monoclinic HfO2 in P21/c, N on O's site next to interstitial H, charge 0, at a 3-fold site of O, C1 symmetry / DFT-r2SCAN / H···O distance from the defect H atom to the nearest acceptor it points toward 2.137 Å / N-H bond distance at the defect site 1.024 Å / total spin magnetic moment 0 Bohr magnetons